Computed values

Formula  Symmetry  Case  measured  Theory  Remark  Result
orthorhombic ScOCl  Pmmn  -  -  r2SCAN+D3(BJ)  doubtful  effective mass of electrons 1.84 m_0
KV2Br6  P-31m  spins ferromagnetic  -  vdW-DF-cx  -  total magnetic moment per atom 0.56 Bohr magnetons per atom
tetragonal Rh2CoPb  I4/mmm  -  -  GGA-PBEsol  -  bulk modulus B_0 193 GPa
rhombohedral FePdF6  R-3  -  -  MVS  -  density of states within about 0.2 eV of the Fermi energy 0.425 states/eV per atom; DOS spin polarization near E_F -100 %; largest on-site spin moment 4.154 μ_B
tetragonal MgLi4P2  P4_2/mnm  -  -  r²SCAN  -  effective mass of electrons 0.52 m_0
orthorhombic Ni2Au2Sn3  Amm2  -  -  PET-OMat-S (machine-learned potential)  without LO-TO splitting  top zone-centre optical mode 199 cm⁻¹
β-HgS  F-43m  -  formation enthalpy = -54 kJ/mol (black, cubic, 298 K)  rev-vdW-DF2  -  E_form -0.18 eV per atom
monoclinic K2Li2HfS4  C2/m  -  -  rev-vdW-DF2  doubtful: it includes the strain energy of another functional's geometry  E_form -1.60 eV per atom